## SiO₂ (amorphous, dried, strained exposed Si, 1.4 free OH/nm²), reaction O-H* + Hf(NMe2)4 → O-Hf(NMe2)3* + HNMe2 (Hf(NMe2)4 = tetrakis(dimethylamido)hafnium) at a full inhibitor layer of butanethiol (bound by BuSH → C4H9S* + H*; 0.7 per nm²), 1.45 nm² slab cell, gas phase at 10 Pa
transition-state theory on r2SCAN+rVV10 results
remark: not checked against measurements; from a constrained structure, not a true saddle; one patch of a glass that a learned potential made; the slab has a lower form; with estimated vibrations
log10 of the net rate per site in s⁻¹, ignoring competing reactions (150 °C): -0.1
log10 of the net rate per site in s⁻¹, ignoring competing reactions (250 °C): 1.3
log10 of the net rate per site in s⁻¹, ignoring competing reactions (350 °C): 0.0

## amorphous HfO2 with 6.7 OH per nm², reaction O-H* + HfCl4 → O-HfCl3* + HCl at a full inhibitor layer of benzenethiol (bound by PhSH + OH* → C6H5S* + H2O; 4.2 per nm²), 1.19 nm² cell, gas at 10 Pa
transition-state theory on HSE06-D3(BJ)//r2SCAN+rVV10 results
remark: not checked against measurements; from a constrained structure, not a true saddle; one patch of a glass that a learned potential made; other bonds change too; with estimated vibrations
log10 of the net rate per site in s⁻¹, ignoring competing reactions (150 °C): -15.1
log10 of the net rate per site in s⁻¹, ignoring competing reactions (250 °C): -12.4
log10 of the net rate per site in s⁻¹, ignoring competing reactions (350 °C): -10.6